Simulation summary

formula; symmetry; case; method; remark; result
In2MnZr2S6; C2/m; (010) surface, 10.9 Å film; r2SCAN+rVV10; not the ground state; maximum atom-resolved spin moment 4.340 μB
Bi₁₁SnSe₉O₁₂; Amm2; -; DFT-PBEsol; doubtful; maximum atom-resolved spin moment 0.031 μB
NiMnSc₂O₆; P2₁/c; -; DFT (r2SCAN); not the ground state; maximum atom-resolved spin moment 2.696 μB
potassium chromium disulfide (KCrS₂); P3̄m1; (101̄0) surface plane, film thickness 12.4 Å; DFT (r2SCAN); -; maximum atom-resolved spin moment 3.098 μB
copper molybdate-III; -; -; rVV10; not the ground state; maximum atom-resolved spin moment 0.605 μB
PrNaS₂; Fddd; -; PBE0; -; maximum atom-resolved spin moment 1.903 μB
CuMn₂As₂O₈; P1̄; (0 0 1) surface plane, film thickness 18.5 Å; optB88-vdW; -; maximum atom-resolved spin moment 4.487 μB
CoK₂CsO₂; I4/mmm; -; DFT-PBEsol; -; maximum atom-resolved spin moment 1.642 μB
KRb₄I₅; Immm; neutral H interstitial (Hᵢ), 30 atoms/cell; DFT-PBEsol; doubtful: two programs disagree under PBEsol; maximum atom-resolved spin moment 0.538 μB
MnB₂TiO₆; R3̄; -; DFT-PBEsol; -; maximum atom-resolved spin moment 4.224 μB
VSrSi₂O₇; P2₁/m; -; MS0; -; maximum atom-resolved spin moment 1.040 μB
SrCaGe; F-43m; Na substituting for Ca, 1 in 8; SCAN+rVV10; -; maximum atom-resolved spin moment 0.083 μB
NpBaP₂O₈; C2/c; -; SOGGA11; -; maximum atom-resolved spin moment 3.020 μB
Al2VO5; Cmcm; (001) surface, 9.6 Å film; DFT-PBEsol; -; maximum atom-resolved spin moment 0.748 μB
uranium nitride chloride (UNCl); P4/nmm; (1 0 0) surface plane, film thickness 15.3 Å; PBEsol+SOC; -; "maximum atom-resolved spin moment 1.627 μB; max. abs. orbital moment on a single atom 2.661 μB"
gadolinium indate (GdInO₃); P6₃cm; N on the O site (N_O) (site 4 of 4), 1 of 18 replaced; DFT-PBEsol; -; maximum atom-resolved spin moment 6.875 μB